First-principles data

With rev-vdW-DF2, we obtain for the band of the bend of CH bonded to two C and two Ru (mixed with the bend of CH bonded to two C and Ru; C-C stretch of CH bonded to two C and Ru; the 2nd highest in wavenumber of 3 such; one mode per cell) at the reacting site after the step RuCp2 → C10H9Ru* + H* (RuCp2 dissociates at a C-H bond of a ring) on pristine Ru(0001) (computational cell 1.0 nm² in area) (remark: such values missed their lab check in r2SCAN+rVV10; the product may have lower forms) a harmonic wavenumber of 1022 cm-1.
Calculations on the band of the symmetric Al-C stretch of CH3 bonded to Al (mixed with the rock of CH3 bonded to Al; one mode per cell) at the reacting site before the step O-H* + O-AlMe2* → (O)2AlMe* + CH4 (earlier: AlMe3 monomer binds at O-H and loses Me as CH4) on amorphous InGaZnO₄ surface carrying 6.9 × 10¹⁴ OH/cm² (computational cell 1.2 nm² in area) with r2SCAN+rVV10 (remark: such values missed their lab check in r2SCAN+rVV10; one small patch, and a learned potential made the glass; noisy force constants) yield a harmonic wavenumber of 592 cm-1.
Calculations on a loss peak (mostly the O-H stretch of weakly hydrogen-bonded OH bonded to Si; the lower in wavenumber of 2 such) in the infrared difference spectrum (after less before, reacting groups only, field normal to the surface, 20 cm-1 line width) of the step O-H* + GaMe3 → O-GaMe2* + CH4 on α-cristobalite SiO2(101) with 4.9 single silanols per nm² (1.6 nm² cell) with r2SCAN+rVV10 (remark: such values missed their lab check in r2SCAN+rVV10; the product may have lower forms) yield a harmonic wavenumber of 3697 cm-1.
With r2SCAN+rVV10, we obtain for the band of the O-H stretch of hydrogen-bonded OH bonded to Hf and Si (the higher in wavenumber of 2 such; one mode per cell) at the reacting site after the step O-H* + Hf(NMe2)4 → O-Hf(NMe2)3* + HNMe2 on (0001) face of 4H-SiC with each surface silicon capped by a single OH group (computational cell 1.0 nm² in area) (remark: an idealized termination; the product may have lower forms) a harmonic wavenumber of 3563 cm-1 and a harmonic wavenumber with D in place of H of 2593 cm-1.
Calculations on the band of the Si-Cl stretch of Cl bonded to Si (one mode per cell) on Cl-passivated Si(111) surface with one Cl bonded to each top-layer Si (computational cell 1.2 nm² in area) with DFT (PBEsol) yield a harmonic wavenumber of 572 cm-1.
Calculations on the band of the rock of CH3 bonded to C (the 3rd highest in wavenumber of 3 such; 4 modes per cell) at the reacting site after the step ZnEt2 → ZnEt* + Et* on pristine Ir(111) (computational cell 1.0 nm² in area) with rev-vdW-DF2 (remark: such values missed their lab check in r2SCAN+rVV10; the product may have lower forms) yield a harmonic wavenumber (intensity-weighted mean) of 916 cm-1.
With r2SCAN+rVV10, we obtain for the band of the bend of OH bonded to two Hf (the highest in wavenumber of 5 such; one mode per cell) at the reacting site before the step O-HfCl3* + H2O → O-HfCl2(OH)* + HCl (earlier: HfCl4 binds at O-H and loses Cl as HCl) on amorphous HfO₂ surface carrying 6.7 × 10¹⁴ OH/cm² (computational cell 1.2 nm² in area) (remark: such values missed their lab check in r2SCAN+rVV10; one small patch, and a learned potential made the glass) a harmonic wavenumber of 1320 cm-1 and a harmonic wavenumber with D in place of H of 955 cm-1.
With r2SCAN+rVV10, we obtain for the band of the bend of NH bonded to two Si (the highest in wavenumber of 3 such; one mode per cell) at the reacting site after the step N-H* + HfI4 → N-HfI3* + HI on β-Si3N4(0001) with 6.0 NH2 and 6.0 NH per nm² (1.5 nm² cell) (remark: such values missed their lab check in r2SCAN+rVV10; the product may have lower forms) a harmonic wavenumber of 1259 cm-1.
Calculations on the band of the symmetric C-H stretch of CH2 bonded to C and Ru (2 modes per cell) at the reacting site after the step Ru(dmbd)(CO)3 → Ru(dmbd)(CO)2* + CO (dmbd = 2,3-dimethylbutadiene) on hydroxylated α-Al₂O₃(0001) slab bearing 15.3 bridging OH per square nanometer of surface (computational cell 1.4 nm² in area) with rev-vdW-DF2 (remark: such values missed their lab check in r2SCAN+rVV10; the product may have lower forms) yield a harmonic wavenumber (intensity-weighted mean) of 2991 cm-1.
With r2SCAN meta-GGA, we obtain for Cᵢ in cubic diamond (C) (charge -1, D2 but nearly D2d symmetry, local vibrational mode: the highest of 2, mainly a stretch of C-C) a harmonic wavenumber of 1926 cm-1, a harmonic wavenumber (¹³C in place of ¹²C at the defect's C) of 1887 cm-1 and a harmonic wavenumber (¹³C in place of ¹²C at a C 1.29 Å from the defect's C) of 1892 cm-1.
Calculations on the band of the antisymmetric As-H stretch of AsH2 bonded to Ge (one mode per cell) at the reacting site after the step AsH3(g) → AsH2* + H* (at the two atoms of one dimer (bare Ge and bare Ge)) on bare Ge(001) slab with the (2×1) reconstruction (computational cell 2.6 nm² in area) with r2SCAN+rVV10 (remark: the product may have lower forms) yield a harmonic wavenumber of 2150 cm-1, an anharmonic wavenumber (Morse estimate) of 2070 cm-1 and a harmonic wavenumber with D in place of H of 1531 cm-1.
Calculations on the band of the in-plane vibration of H bonded to three Mo (mixed with the up-and-down vibration of H bonded to three Mo; the 3rd highest in wavenumber of 3 such; 2 modes per cell) at the reacting site before the step SiH2* → SiH* + H* (earlier: SiH4 dissociates at its bond to H, then the fragment gives H to the face) on pristine Mo(110) (computational cell 1.1 nm² in area) with rev-vdW-DF2 (remark: such values missed their lab check in r2SCAN+rVV10) yield a harmonic wavenumber (intensity-weighted mean) of 762 cm-1.